## zircon-type yttrium phosphate
r²SCAN results
magnetic moment: 0.00 μB per atom

## pyrite-type rhodium dioxide
r²SCAN results
magnetic moment: 0.26 μB per atom

## K2TlSbS3 (space group Cm)
r²SCAN+rVV10 results
magnetic moment: 0.00 μB per atom

## Sr₃Au₂Te₂ (space group #166)
GGA-PBE results
magnetic moment: 0.00 μB per atom

## Li₂MgSi (space group #186)
LDA results
magnetic moment: 0.00 μB per atom

## double perovskite Ba₂ScSbO₆
HSE06 results
magnetic moment: 0.00 μB per atom

## Ba₂BiSbAs (space group #44)
r²SCAN results
magnetic moment: 0.00 μB per atom

## ZnGaSnP₃ (space group #9)
HSE06 results
magnetic moment: 0.00 μB per atom

## silica (SiO₂) (space group #9)
r²SCAN+rVV10 results
magnetic moment: 0.00 μB per atom

## K₂SiTe₃ (space group #36)
r²SCAN+rVV10 results
magnetic moment: 0.00 μB per atom

## TaMoN (space group P4/nmm)
optB86b-vdW results
magnetic moment: 0.00 μB per atom

## Cs2BiH (space group Pnma)
r²SCAN results
magnetic moment: 0.00 μB per atom

## AgScTe2 (space group P3m1)
HSE06+D3 results
magnetic moment: 0.00 μB per atom

## LuScAl₂ (space group #225)
r²SCAN results
magnetic moment: 0.00 μB per atom

## sodalite-type Li₄Ga₃Si₃O₁₂Cl
r²SCAN+rVV10 results
magnetic moment: 0.00 μB per atom

## MgInN (space group #129)
r²SCAN+rVV10 results
magnetic moment: 0.00 μB per atom